DFT results

## oxygen-vacancy–hydrogen complex near the interface of an amorphous ZrO2 film on amorphous Al2O3, 5.4 Å into the amorphous ZrO2 from interface 1
HSE06 results
remark: one site in one model; includes a wider rearrangement of the stack; its depth differs with its charge; not checked against measurements
binding energy versus interstitial H 5.8 Å into amorphous ZrO2, positive if bound, n-type limit with E_F at the a-ZrO2 CBM: 0.77 eV